HSE06 on r²SCAN geometries predicts that a Ga atom (bonded to 3 O and 1 H; to 4 O without the defect; 1.58 Å from the defect) at an O vacancy holding one H (charge +1; as H on metal; the missing O was bonded to 1 Ga and 2 Zn; nearest metals Ga at 1.6 Å, Zn at 2.0 Å, Zn at 2.1 Å, Zn at 3.4 Å and Ga at 3.6 Å) in low-density amorphous InGaZnO4 (5.24 g/cm³) (remark: such values missed their lab check; a learned potential made the glass) has a ⁷¹Ga quadrupole coupling constant (C_Q) of 22.7 MHz.
r²SCAN with semicore states predicts that a Ga atom (bonded to 4 O at 1.84 to 1.87 Å) in a-In–Ga–Zn–O with cation ratio In:Ga:Zn = 2:3:1 (defect-free, quenched sample 2) (remark: such values missed their lab check; a learned potential made the glass; the sign means little, as η is near 1) has a ⁷¹Ga quadrupole coupling constant (C_Q) of 11.8 MHz.
r²SCAN predicts that a Ga atom (bonded to 4 O; 2.42 Å from the defect) at an O vacancy (charge +2; the missing O was bonded to 1 In, 1 Ga and 1 Zn; nearest metals Zn at 2.1 Å, Ga at 2.4 Å, In at 2.5 Å, In at 3.0 Å and Zn at 3.0 Å) in amorphous In-Ga-Zn oxide (In:Ga:Zn = 4:2:3) (remark: such values missed their lab check; a learned potential made the glass) has a ⁷¹Ga quadrupole coupling constant (C_Q) of 31.2 MHz and an electric field gradient asymmetry parameter of 0.53.
LAK on r²SCAN geometries gives a Ga atom (bonded to 5 O; 2.31 Å from the defect) at interstitial H (charge +1; as a hydroxyl; nearest metals Ga at 2.3 Å, Ga at 2.4 Å, Ga at 2.4 Å, Ga at 2.8 Å and Ga at 3.0 Å) in am-Ga2O3 (remark: such values missed their lab check; a learned potential made the glass) a ⁷¹Ga quadrupole coupling constant (C_Q) of 15.5 MHz.
HSE06 on r²SCAN geometries predicts that a Ga atom (bonded to 4 O; 2.92 Å from the defect) at interstitial H (charge -1; as a hydroxyl; nearest metals Ga at 2.4 Å, In at 2.6 Å, Ga at 2.9 Å, Ga at 3.0 Å and Ga at 3.1 Å) in amorphous oxide of In and Ga in the atomic ratio 1:1 (remark: such values missed their lab check; a learned potential made the glass; metals trap two of the electrons, and in HSE06 such forms are almost never as stable as charge +1; includes a lasting rearrangement of the glass) has a ⁷¹Ga quadrupole coupling constant (C_Q) of 17.9 MHz.
HSE06 on r²SCAN geometries gives a Ga atom (bonded to 4 O; 3.63 Å from the defect) at an O vacancy holding one H (charge +1; as H on metal; the missing O was bonded to 1 In, 1 Ga and 2 Zn; nearest metals Zn at 2.0 Å, Zn at 2.0 Å, In at 2.2 Å, Ga at 2.5 Å and Zn at 3.4 Å) in a-In–Ga–Zn–O with cation ratio In:Ga:Zn = 1:1:2 (remark: such values missed their lab check; a learned potential made the glass) a ⁷¹Ga quadrupole coupling constant (C_Q) of 11.4 MHz.
LAK on r²SCAN geometries gives a Ga atom (neighbours O at 1.80, 1.85 and 1.86 Å; H at 1.58 Å; nearest metal Zn at 2.98 Å; 1.58 Å from the defect) at an O vacancy holding one H (charge -1; as H on metal; the missing O was bonded to 3 Ga; nearest metals Ga at 1.4 Å, Zn at 2.0 Å, Ga at 2.3 Å, Zn at 3.0 Å and Ga at 3.2 Å) in a-In–Ga–Zn–O with cation ratio In:Ga:Zn = 1:2:1 (remark: such values missed their lab check; a learned potential made the glass; metals trap two of the electrons, and in HSE06 such forms are almost never as stable as charge +1) a ⁷¹Ga quadrupole coupling constant (C_Q) of 9.7 MHz and an electric field gradient asymmetry parameter of 0.69.
HSE06 on r²SCAN geometries gives a Ga atom (bonded to 4 O at 1.83 to 1.87 Å) (the lower in coupling of 2 such) in amorphous In-Ga-Zn oxide (In:Ga:Zn = 1:3:2) (defect-free, quenched sample 5) (remark: such values missed their lab check; a learned potential made the glass) a ⁷¹Ga quadrupole coupling constant (C_Q) of 10.6 MHz.
LAK on r²SCAN geometries predicts that a Ga atom (bonded to 5 O; to 6 O without the defect; 3.03 Å from the defect) at interstitial H (charge -1; as a hydroxyl; nearest metals Ga at 2.4 Å, In at 2.5 Å, In at 2.8 Å, Ga at 2.9 Å and Ga at 3.0 Å) in amorphous oxide of In and Ga in the atomic ratio 1:2 (remark: such values missed their lab check; a learned potential made the glass; it may ionize in a larger cell; metals trap two of the electrons, and in HSE06 such forms are almost never as stable as charge +1) has a ⁷¹Ga quadrupole coupling constant (C_Q) of 18.0 MHz.